Simulation summary

Task: estimate the DD-RSH-CAM result for Zr on C's site in 4H-SiC (P63mc) (on the 2a site with 4 Si neighbours at a mean 1.89 Å).
Answer: nearest-neighbour Zr–C distance, charge state +4 2.34 Å, Zr dopant offset from the lattice site at q = +4 1.07 Å, nearest-neighbour Zr–Si distance, charge state +3 2.34 Å, Zr dopant offset from the lattice site at q = +3 1.03 Å, nearest-neighbour Zr–Si distance, charge state +2 2.32 Å and Zr dopant offset from the lattice site at q = +2 0.95 Å